non-crystalline SiO2 with 4.1 surface OH groups per square nanometer, reaction O-H* + MoO2Cl2 → O-MoO2Cl* + HCl at a full inhibitor layer of pyridine (bound by pyridine → pyridine*; 2.1 per nm²), 1.45 nm² surface unit cell, gas-phase pressure of 10 Pa by transition-state theory on rev-vdW-DF2//r2SCAN+rVV10 (remark: not checked against measurements; one patch of a glass that a learned potential made; the slab has a lower form; with estimated vibrations) -> log10 of the net rate per site in s⁻¹ at 250 °C, ignoring competing reactions -0.6, log10 of the net rate per site in s⁻¹ at 400 °C, ignoring competing reactions -0.5, log10 of the net rate per site in s⁻¹ at 550 °C, ignoring competing reactions -0.4